Computed values

According to r²SCAN+rVV10, triclinic PdScAlTe₅ (space group P1̄) has a ΔEf of -0.61 eV atom⁻¹.